Simulation summary

At the optB86b-vdW on r²SCAN geometries level, rhodium diffusion by exchange with a vacancy in WC (P$\bar{6}$m2) (substituting for C, as a complex with a vacant C site) (remark: the same calculation in r2SCAN missed its lab check; an upper bound) shows an activation energy of diffusion at a fixed vacancy concentration of 2.51 eV. According to PBEsol on r²SCAN geometries, Au migration by the vacancy mechanism in ZrSi2 (Cmcm) (on Si's site, paired with a vacancy of Si, axes c < a < b) (remark: the same calculation in r2SCAN missed its lab check) has an activation energy of diffusion at a fixed vacancy concentration of 1.61 eV.